Simulation summary

crystal & system & theory & remark & infrared band strength per cell for out-of-plane polarisation [km/mol] \\
\hline
α-cristobalite SiO2(101) with 4.9 single silanols per nm² & band of the symmetric C-H stretch of CH3 bonded to N (4 modes per cell) at the reacting site before the step O-Hf(C5H5)(NMe2)2* → O-HfH(C5H5)(NMe2)* + MeN=CH2 (earlier: HfCp(NMe2)3 binds at O-H and loses NMe2 as HNMe2), 1.6 nm² cell & r2SCAN+rVV10 & not checked against measurements & 41 \\
Si(110) covered with hydrogen except at the reacting site & band of the Ge-H stretch of GeH3 bonded to Si (mixed with the Si-H stretch of SiH bonded to three Si; one mode per cell) at the reacting site before the step GeH3* → GeH* + H2(g) (at two bonded surface atoms (Si-GeH3 and Si-H)), A_cell = 1.3 nm² & DFT (PBEsol) & not checked against measurements & 2.0 \\